formula, symmetry, functional, calculated energy gap [eV]
Sr2Ca2Sb2Se, I4/mmm, HSE06, 1.32